{"formula": "BaErB2O6", "sg": "R-3", "xc": "GGA-PBEsol", "remark": "doubtful: the cells may be in different spin or electronic states, so their differences needn't come from the stated change", "lowest optical phonon at the zone centre (negative if imaginary) [cm⁻¹]": 74.49}
{"formula": "MnAgZnIn", "sg": "P4mm", "case": "-1.5% uniaxial strain along [110]", "xc": "r²SCAN", "lowest optical phonon at the zone centre (negative if imaginary) [cm⁻¹]": 73.39}
{"formula": "rhombohedral Pb2Sb2STe4", "sg": "R3m, #160", "xc": "r2SCAN+rVV10", "lowest optical phonon at the zone centre (negative if imaginary) [cm⁻¹]": 20.79}
{"formula": "orthorhombic Ga2BNSb2", "sg": "Imm2, #44", "xc": "r²SCAN", "lowest optical phonon at the zone centre (negative if imaginary) [cm⁻¹]": 47.93}
{"formula": "Sn4S5", "sg": "I4/m", "case": "-1.2% biaxial strain in the (110) plane", "xc": "PET-OMAD-S (machine-learned potential)", "lowest optical phonon at the zone centre (negative if imaginary) [cm⁻¹]": 67.94}
{"formula": "ReAg8", "sg": "I4/mmm", "xc": "GGA-PBEsol", "lowest optical phonon at the zone centre (negative if imaginary) [cm⁻¹]": 89.02}
{"formula": "monoclinic In4Se3S2", "sg": "C2/m, #12", "xc": "GGA-PBEsol", "lowest optical phonon at the zone centre (negative if imaginary) [cm⁻¹]": 56.26}
{"formula": "Hg3Zn2Te5", "sg": "I-4m2", "xc": "PET-OMAD-S+D3(BJ) (machine-learned potential)", "lowest optical phonon at the zone centre (negative if imaginary) [cm⁻¹]": 10.89}